Calculated properties

At the HSE06 level, a Si atom (bonded to 3 O at 1.64 Å; 0.0 Å from the defect's centre; 5.9 Å into the amorphous SiO2 from the interface) at a Si dangling bond (backed by three O) (charge 0; spin moment 1 μB; 5.9 Å into the amorphous SiO2 from the interface) in a stack of SiO$_{2}$/Si(001) structure after nitridation (remark: one small model of the interface) shows a ground-state IAO charge of Si of 1.37 e. According to r2SCAN+rVV10, the reaction Si-O + H2 → Si-H + H-O of one molecule with one Si-O bond in organosilica glass (SiCOH) with Si:CH3 = 3:1 (model composition Si$_{30}$C$_{10}$O$_{55}$H$_{30}$) (at the saddle point, for one site chosen for a low-lying TS (bond length 1.62 Å, attacked Si neighbors: 4 O, leaving O neighbors: 2 Si, Si–O–Si angle: 122°)) (remark: the glass is a bond-switching model) has an imaginary normal-mode frequency with the remainder of the glass matrix immobilized of 1150 cm^-1, a distance between the attacked Si and the leaving O of 1.84 Å, a Si–H distance (attacked atom to the molecule's attacking atom) of 1.68 Å, a H(attacking)–H(transferred) distance of 1.04 Å and a distance d(O–H) between the leaving and transferred atoms of 1.20 Å.